Calculated properties

We ran rVV10 on Pb2SSe (P4/nmm) and found that its mean electron mass is 0.14 m_e.